Simulation summary

compound  space group  case  functional  remark  result  experimental value
NbCu2(100)  I4/mmm, No. 139  slab thickness = 6.8 Å  PBEsol  -  density of states within about 0.2 eV of the Fermi level 0.803 states/eV per atom  -
WFePd6  P4/mmm, No. 123  nickel substitutional on iron (Ni_{Fe}), 1 out of 4  HSEsol  doubtful: the cells may be in different spin or electronic states, so their differences needn't come from the stated change  density of states within about 0.4 eV of the Fermi level 0.254 states/eV per atom; spin polarisation near the Fermi level 2.73 %  -
FrCsTeCl6  F-43m, No. 216  -  r2SCAN  -  mean electron mass 0.69 electron masses  -
Ta3NbC4  Fmm2, No. 42  -  MS-B86bl  -  density of states within about 0.4 eV of the Fermi level 0.742 states/eV per atom  -
Mg4Zn3  R-3, No. 148  neutral boron interstitial (B_{i}), 28-site supercell, μ_Zn at the Zn-rich limit  r2SCAN  doubtful  defect formation energy 1.7 eV  -
Ta2NbCoWMo4  Cm  -  MACE-MPA-0 (machine-learned potential)  -  volume 16 Å³ per atom  -
Nb  P63/mmc  (10-10) surface, 4.7 Å film  HSE06  -  work function 3.9 eV  Nb (Im-3m): work function 4.01 eV (wire, thermionic emission)
Ru4CoIr7  C2, No. 5  -  r2SCAN+rVV10  -  density of states within about 0.4 eV of the Fermi level 0.938 states/eV per atom  -